Computed values

r²SCAN+rVV10 predicts that the band of the antisymmetric deformation of CH3 bonded to Si (4 modes per cell) at the reacting site before the step O-H* + SiMe3(NMe2) → O-SiMe3* + HNMe2 on (101) surface of low cristobalite (SiO2) carrying 2.4 Me3SiO and 2.4 OH groups per nm² (computational cell 1.6 nm² in area) (remark: such values missed their lab check in r2SCAN+rVV10; one of several forms of this termination) has a harmonic wavenumber (intensity-weighted mean) of 1449 cm-1 and a harmonic wavenumber with D in place of H of 1046 cm-1.